At the r2SCAN+rVV10 level, MoTiGaC (space group P-3m1) shows a theoretical VBM–CBM gap of 0.0 eV.

At the DFT (LDA) level, TlY3Mg2 (space group P-3m1) shows an E_f of -0.3 eV atom⁻¹.

According to DFT-PBEsol, Sr2TeSeV4O16 (space group C2/m) (at 6 GPa) has a theoretical VBM–CBM gap of 1.3 eV.

At the rev-vdW-DF2 level, FeC4O4 (space group Ibam) (+1% uniaxial strain along [100]) shows a volume of 14 Å3/atom.